Simulation summary

With r2SCAN+rVV10, we obtain for SiHMe3 adsorbed on α-cristobalite SiO2(101) with 4.9 F per nm² (molecular adsorbate, areal density 0.61 nm⁻²) an adsorption-induced deformation energy of the surface of 0.01 eV, a deformation energy of the adsorbate of 0.00 eV, an interaction energy of the strained adsorbate and surface in the distortion/interaction analysis of -0.40 eV and a change in nonlocal dispersion energy on adsorption of -0.24 eV.
Calculations on the decomposition of chemisorbed or physisorbed CHCHN to surface-bound C2H2 and N on Co/Si-terminated CoSi2(110) with RPBE//rev-vdW-DF2 (remark: not checked against measurements) yield a ΔE of reaction with adsorbates at infinite separation of 0.49 eV.
With HSE06, we obtain for the (Ti(Hf) + H(i)) complex in monoclinic HfO2 (space group P2_1/c) (spin-polarized, total moment 1 μB at charge state -2 and 2 μB at charge state -3) (remark: the pair isn't bound at some charges; the host also self-traps holes; such energies were too low in their lab check) a vertical PL energy, valence band hole captured by the defect at q = -3 of 4.52 eV.
With r2SCAN, we obtain for argon at the (10-12)[1-210] symmetric tilt grain boundary in hcp ruthenium (0.69 nm² per solute atom) (remark: only its sign was checked against measurements) a Rice-Wang ΔW_sep per solute, no solute migration to a better surface site after cleavage (< 0 embrittling) of -5.34 eV and a Δ(2γ_int), solute left at its as-cleaved site of -1.25 J m⁻².
With rev-vdW-DF2, we obtain for the reaction Rh(acac)(cod)* → Rh(cyclo[CH2CH2CHCHCH2CHCHCH])(acac)* + H* on Rh(111) precovered with 4.5 C2H5 per nm² (1.57 nm² cell, acac: acetylacetonate, cod: 1,5-cyclooctadiene) (remark: this method missed its lab check on clean surfaces' barriers; any barrier to entering the layer is left out) an apparent activation barrier, referenced to the gas-phase reactant of 0.08 eV.
With HSE06 on r2SCAN geometries, we obtain for the recoil ejection of F from the surface of hydrogen-terminated silicon (111) surface (one H per topmost atom) after uptake of 2.6 HF per square nanometer (F recoil perpendicular to and away from the surface, outermost site, 1 F–Si surface bond, cell area 1.15 nm², 0 K) (remark: the same calculation in r2SCAN missed its lab check on differences between elements' cohesive energies) a rigid dissociation energy for loss of neutral F (no atoms relaxed) of 6.62 eV.
With RPBE//rev-vdW-DF2, we obtain for the surface reaction CHCHCCH(O)CH2CH2CC(ads) + O(ads) → CCHCCH(O)CH2CH2CC(ads) + OH(ads) on Ir(100) a reaction barrier referenced to the separately adsorbed reactants of 0.89 eV.
Calculations on Y adatom defect on a suspended 1T-PtSe2 monolayer with dielectric-dependent range-separated hybrid r2SCAN (remark: the same atoms are lower as another defect; such values missed their lab check) yield a (0/+) defect level above the top of the valence band of 0.93 eV, a (0/+) defect level below the bottom of the conduction band of 1.55 eV, a (+1/0) charge transition level relative to the vacuum level of -5.52 eV, a (-/0) defect level above the top of the valence band of 1.49 eV, a (-/0) defect level below the bottom of the conduction band of 0.99 eV and a (0/-1) charge transition level relative to the vacuum level of -4.96 eV.
Calculations on SiH3CH3* on Ni/Si-terminated NiSi(111) bearing 1.9 pre-adsorbed N,N′-dimethylacetamidinate (Me-amd) ligands per nm² (1.54 nm² cell, Me-amd: N,N'-dimethylacetamidinate) with rev-vdW-DF2 (remark: this method missed its lab check on clean surfaces; the clean surface's cell may differ in width) yield an adsorption energy difference from the bare surface (positive if weaker) of 0.00 eV.
Calculations on the intermediate in the aqueous cleavage of the Si-H bond of Si(SiH3)3-H (a cluster model of silicon) by F⁻ (4 further explicit waters, etchant at 1 mol/L, associative path; at this point: adduct) with ωB97M-V/SMD//B3LYP-D4 yield a WBI(Si–H_leaving) of 0.92, a central Si atomic charge (IAO) of 0.28 e, a q_IAO(leaving H) of -0.14 e and a Wiberg bond index (WBI) for the new Si-F bond of 0.21.
With HSE06, we obtain for a Mo(i) center in luzonite-type Ga0.75Al0.25As (atomically ordered alloy, each species in equilibrium with its pure elemental phase) (remark: a lower state may be missing; a hybrid suits this metal reservoir poorly; not checked against measurements) a ΔH_f (E_F = E_VBM + E_g/2) of 3.30 eV, an energetically most favorable charge state, Fermi level halfway between VBM and CBM of 1 e, an E_form at the VBM (q = +2) of 2.07 eV, an E_form at the VBM (q = +1) of 2.47 eV and an E_form at the VBM (q = 0) of 3.35 eV.
With binary-encounter-Bethe (BEB) theory on G0W0 levels//ωB97X-D3(BJ), we obtain for gaseous Mo(C2H4)(CO) (name: carbonyl(ethylene)molybdenum) (remark: not checked against measurements; a ground state's spin is unsure) a 8 eV total electron ionisation (EI) cross-section of 0.339 Å², a 10 eV total electron ionisation (EI) cross-section of 1.64 Å², a 12 eV total electron ionisation (EI) cross-section of 3.06 Å², a 15 eV total electron ionisation (EI) cross-section of 5.07 Å², a 20 eV total electron ionisation (EI) cross-section of 8.41 Å² and a 30 eV total electron ionisation (EI) cross-section of 12.9 Å².